rev-vdW-DF2 predicts that gaseous TiC9ClH21O3 in the saturated vapor over solid Ti2(OiPr)6Cl2 (molecular crystal, space group P43212, 4 formula units per primitive cell) (remark: this method missed its lab check on differences between like compounds; melting and decomposition are ignored; this method overstates metal-organics' vapor pressures, on average over tenfold; a very soft mode may overstate the entropy and pressure; this functional's sublimation energies depend on the pseudopotentials) has a mole fraction at the temperature giving a vapor pressure of 1 Torr of 1.
GGA-PBEsol predicts that tetragonal La2Ni2In (space group P4/mbm, tetragonal) (r2SCAN structure) has a v_F (Fermi-surface average) of 3.89 ×10⁵ m/s.
r²SCAN gives a defect pair of a B-on-Mg substitution and a H interstitial in MgO (magnesia) (charge +2) (remark: such values missed their lab check) a ΔE_B(O 1s) relative to the perfect crystal (initial state, mean of 2 atoms 1.7 Å from the defect centre) of 2.69 eV, an initial-state ΔBE(O 1s) vs. defect-free crystal (single atom at r = 1.9 Å from defect center) of 2.74 eV, an initial-state ΔBE(O 1s) vs. defect-free crystal (single atom at r = 2.0 Å from defect center) of 2.66 eV, a ΔE_B(O 1s) relative to the perfect crystal (initial state, mean of 2 atoms 2.3 Å from the defect centre) of 0.15 eV and an initial-state ΔBE(O 1s) vs. defect-free crystal (single atom at r = 3.6 Å from defect center) of 0.86 eV.
ωB97X-D3(BJ) gives gaseous NtBu⁺ (doublet, rearranged, cation of: tert-butylnitrene) a ZPVE of 3.357 eV.
rev-vdW-DF2//r2SCAN+rVV10 gives the reaction aniline → NHPh* + H* (by N-H scission, with the H going to the surface's O) on Ru(0001)-(2×2)-O (0.25 ML, hcp sites) (1.01 nm² cell) (remark: r2SCAN+rVV10 missed its lab check on barriers; the saddle may be that of another motion) an activation energy E_a referenced to the adsorbed state of 0.91 eV and a transition-state energy relative to the separated reactants of -0.64 eV.
r²SCAN predicts that an O atom (bonded to 2 In and 2 Zn; 2.09 Å from the defect) at an O vacancy holding one H (charge -1; as H on metal; the missing O was bonded to 2 In and 2 Zn; nearest metals Zn at 1.8 Å, In at 2.0 Å, Zn at 2.3 Å, In at 2.7 Å and In at 3.7 Å) in amorphous In-Ga-Zn oxide (In:Ga:Zn = 5:1:6) (remark: not checked against measurements; a learned potential made the glass; it may ionize in a larger cell; metals trap two of the electrons, and in HSE06 such forms are almost never as stable as charge +1; without the cell's charged background, about 0.2 eV higher per unit of positive charge; with the core hole its sign may differ) has a ΔE_B(O 1s, initial state) with respect to the pristine-film O average of -0.60 eV and an initial-state ΔBE(O 1s) vs. the same atom without the defect of -0.44 eV.
r2SCAN+rVV10 with HSE06 band edges gives a Ta-on-Al substitution in cubic ordered In0.75Al0.25As (space group P-43m, cubic) (an ordered alloy) (remark: spin-orbit coupling matters here, and is left out; less sure for a partly filled d or f shell) a (+2/+1) level relative to the valence band maximum of 0.53 eV, a (+2/+1) level's depth below the conduction band minimum of 0.50 eV, a (+1/0) level relative to the valence band maximum of 0.83 eV and a (+1/0) level's depth below the conduction band minimum of 0.21 eV.
r2SCAN+rVV10 on rescaled r2SCAN geometries gives Cl trapped at a vacancy of Ru in Ru2Al3 (space group I4/mmm) (Cl next to 4 Ru and 5 Al, one Al atom moved from its own site to a site of Ru, including the vacancy's formation, Cl taken from Cl2 gas, removed Ru referred to the pure element) (remark: not checked against measurements) a solution energy without ZPE correction of 3.66 eV and a solution energy with zero-point vibrational energy (ZPVE) evaluated at the r2SCAN level of 3.70 eV.
HISS predicts that a C dangling bond back-bonded to three Si atoms near the interface of SiO2 on the polar (0001) and (000-1) faces of 4H-SiC (0.8 Å into the 4H-SiC from interface 2, the C face, (000-1), of 4H-SiC against SiO2, total charge 0, reaction: C• + H2 → C-H + H) (remark: one path at one site in one model; the H2 is bound to the site; the released atom ends up bonded, not free; the same calculation in HSE06 missed its lab check) has an E_IS relative to neutral DB + H2(g) of 1.13 eV, an energy change from the isolated neutral dangling bond and gaseous H2 to the final state of 0.03 eV and a reaction energy from isolated reactants to isolated products of 0.15 eV.
r2SCAN on r2SCAN+rVV10 geometries gives a free-standing (210) film of 7 cation layers cut from antipolar orthorhombic (Pbca) HfO2 (indexed on a 10.0 × 5.2 × 5.0 Å cell, bare) (remark: not checked against measurements) a surface energy γ (mean of both faces) of 1.90 J m-2, an energy with respect to the bulk monoclinic (P21/c) phase of 659.4 meV per cation, a parent-crystal ΔE vs. bulk monoclinic (P21/c) of 44.1 meV per cation and an absolute value of the vacuum-level discontinuity across the film of 0.12 eV.
transition-state theory on rev-vdW-DF2//r2SCAN+rVV10 predicts that the reaction Si-H* + SiH3(NSi2H6) → Si-SiH3* + disilazane on Si(100)-(2×1):H with one H per dimer atom (1.18 nm² cell, gas at 10 Pa) (remark: this method missed its lab check on sticking probabilities) has a log10 of the site-normalized net reaction rate in s⁻¹ at 150 °C, with competing channels neglected of -15.6, a log10 of the site-normalized net reaction rate in s⁻¹ at 250 °C, with competing channels neglected of -12.8, a log10 of the site-normalized net reaction rate in s⁻¹ at 350 °C, with competing channels neglected of -10.9 and a log10 of the site-normalized net reaction rate in s⁻¹ at 450 °C, with competing channels neglected of -9.5.
TASK on r2SCAN geometries predicts that ZnO (hexagonal, P63mc) with 2.78% H occupancy on the O site (1.2×10²¹ cm⁻³) (periodic array of neutral dopants, at the undoped r2SCAN lattice, site symmetry 3m, no spin-orbit coupling) (remark: not checked against measurements; another form is close in energy, and other methods may prefer it) has a height of the Fermi level above the conduction band bottom for rigid-band doping of the pure crystal to the same free-electron density of 1.139 eV and a DOS at the Fermi level in the rigid-band approximation (undoped host, same electron density) of 2e+21 per eV per cm³.